Calculated properties

* Cu4ZnCdSi2S4Se4 (P1), +0.5% uniaxial strain along [010]: GGA-PBEsol mean electron effective mass 0.13 electron masses